[HSE06 ΔSCF on r2SCAN+rVV10 geometries] hydroxylated (-111) surface of monoclinic HfO2 with 2.3 terminal and 2.3 bridging OH groups per nm², Hf atom (in C12H27HfO3; bonded to 3 O, and to 2 O of the surface) of the adsorbed product of the step O-H* + Hf(OtBu)4 → O-Hf(OtBu)3* + tBuOH, at a coverage of 0.76/nm² (remark: its lab check passed, but had no case like this; its calibration, in a metal, may not carry over; the product may have lower forms; less sure for a transition metal in a compound): Hf 4f7/2 core-electron binding energy (CEBE) from the adsorbate-free substrate's vacuum level on a scale anchored to one measured line = 21.38 eV
[HSE06 ΔSCF on r2SCAN+rVV10 geometries] amorphous SiO2 surface at a coverage of 4.1 OH per nm², Hf atom (in Cl3Hf; bonded to 3 Cl, and to 2 O of the surface) of the adsorbed product of the step O-H* + HfCl4 → O-HfCl3* + HCl, at a coverage of 0.69/nm² (remark: its lab check passed, but had no case like this; one small patch, and a learned potential made the glass; the surface is metastable, as it has a lower form; its calibration, in a metal, may not carry over; the product may have lower forms; less sure for a transition metal in a compound): Hf 4f7/2 core-electron binding energy (CEBE) from the adsorbate-free substrate's vacuum level on a scale anchored to one measured line = 23.23 eV